Within r2SCAN meta-GGA, zinc blende GaAs is found to have a r2SCAN electron-phonon coupling constant λ at a doping of 0.1 electrons per atom of 0.68, a logarithmic moment ω_log of the r2SCAN Eliashberg spectral function at a doping level of 0.1 e⁻/atom of 9.4 meV, a superconducting Tc from an anisotropic r2SCAN calculation with 0.1 extra electrons/atom of 3.1 K and a r2SCAN superconducting transition temperature at a doping of 0.1 electrons per atom of 3.0 K.
PdSeS in P212121 was studied in r2SCAN meta-GGA, where its r2SCAN electron-phonon coupling constant λ at a doping of 0.1 electrons per atom equals 1.22, its logarithmic moment ω_log of the r2SCAN Eliashberg spectral function at a doping level of 0.1 e⁻/atom equals 13.7 meV, its superconducting Tc from an anisotropic r2SCAN calculation with 0.1 extra electrons/atom equals 17.5 K and its r2SCAN superconducting transition temperature at a doping of 0.1 electrons per atom equals 15.1 K.
Ag₂O₃ in Fdd2 was studied in r2SCAN meta-GGA, where its r2SCAN electron-phonon coupling constant λ at a doping of 0.1 electrons per atom equals 0.41, its logarithmic moment ω_log of the r2SCAN Eliashberg spectral function at a doping level of 0.1 e⁻/atom equals 27.4 meV, its superconducting Tc from an anisotropic r2SCAN calculation with 0.1 extra electrons/atom equals 1.4 K and its r2SCAN superconducting transition temperature at a doping of 0.1 electrons per atom equals 1.2 K.
Within r2SCAN meta-GGA, Pr₂C₃N₆ in C2/m is found to have a r2SCAN electron-phonon coupling constant λ at a doping of 0.1 electrons per atom of 0.81, a logarithmic moment ω_log of the r2SCAN Eliashberg spectral function at a doping level of 0.1 e⁻/atom of 13.1 meV, a superconducting Tc from an anisotropic r2SCAN calculation with 0.1 extra electrons/atom of 7.1 K and a r2SCAN superconducting transition temperature at a doping of 0.1 electrons per atom of 6.6 K.
Within r2SCAN meta-GGA, Ga₂SbP in I4̄2d is found to have a r2SCAN electron-phonon coupling constant λ at a doping of 0.1 electrons per atom of 0.76, a logarithmic moment ω_log of the r2SCAN Eliashberg spectral function at a doping level of 0.1 e⁻/atom of 8.5 meV, a superconducting Tc from an anisotropic r2SCAN calculation with 0.1 extra electrons/atom of 3.8 K and a r2SCAN superconducting transition temperature at a doping of 0.1 electrons per atom of 3.8 K.
Within r2SCAN meta-GGA, rock salt NaCl is found to have a r2SCAN electron-phonon coupling constant λ at a doping of 0.1 electrons per atom of 0.71, a logarithmic moment ω_log of the r2SCAN Eliashberg spectral function at a doping level of 0.1 e⁻/atom of 10.8 meV, a superconducting Tc from an anisotropic r2SCAN calculation with 0.1 extra electrons/atom of 4.2 K and a r2SCAN superconducting transition temperature at a doping of 0.1 electrons per atom of 4.4 K.
Within r2SCAN meta-GGA, PbS₂ in P6₃mc is found to have a r2SCAN electron-phonon coupling constant λ at a doping of 0.1 electrons per atom of 1.08, a logarithmic moment ω_log of the r2SCAN Eliashberg spectral function at a doping level of 0.1 e⁻/atom of 13.8 meV, a superconducting Tc from an anisotropic r2SCAN calculation with 0.1 extra electrons/atom of 13.3 K and a r2SCAN superconducting transition temperature at a doping of 0.1 electrons per atom of 13.1 K.
Within r2SCAN meta-GGA, YLi₃As₂ in P3̄m1 is found to have a r2SCAN electron-phonon coupling constant λ at a doping of 0.1 electrons per atom of 0.29, a logarithmic moment ω_log of the r2SCAN Eliashberg spectral function at a doping level of 0.1 e⁻/atom of 16.7 meV, a superconducting Tc from an anisotropic r2SCAN calculation with 0.1 extra electrons/atom of 0.0 K and a r2SCAN superconducting transition temperature at a doping of 0.1 electrons per atom of 0.0 K.
4H-SiC in P6₃mc was studied in r2SCAN meta-GGA, where its r2SCAN electron-phonon coupling constant λ at a doping of 0.1 electrons per atom equals 0.41, its logarithmic moment ω_log of the r2SCAN Eliashberg spectral function at a doping level of 0.1 e⁻/atom equals 49.4 meV, its superconducting Tc from an anisotropic r2SCAN calculation with 0.1 extra electrons/atom equals 2.4 K and its r2SCAN superconducting transition temperature at a doping of 0.1 electrons per atom equals 2.5 K. In the lab, SiC (3C, F-43m) shows a superconducting temperature of 1.4 K (heavily boron-doped bulk, effective B concentration above 1e21 cm-3, approximate).
Within r2SCAN meta-GGA, AlNd₃O₆ in Cmc2₁ is found to have a r2SCAN electron-phonon coupling constant λ at a doping of 0.1 electrons per atom of 0.36, a logarithmic moment ω_log of the r2SCAN Eliashberg spectral function at a doping level of 0.1 e⁻/atom of 17.8 meV, a superconducting Tc from an anisotropic r2SCAN calculation with 0.1 extra electrons/atom of 0.3 K and a r2SCAN superconducting transition temperature at a doping of 0.1 electrons per atom of 0.3 K.
Within r2SCAN meta-GGA, Sr2AuBi in Fm-3m is found to have a r2SCAN electron-phonon coupling constant λ at a doping of 0.1 electrons per atom of 0.56, a logarithmic moment ω_log of the r2SCAN Eliashberg spectral function at a doping level of 0.1 e⁻/atom of 6.1 meV, a superconducting Tc from an anisotropic r2SCAN calculation with 0.1 extra electrons/atom of 1.3 K and a r2SCAN superconducting transition temperature at a doping of 0.1 electrons per atom of 1.2 K.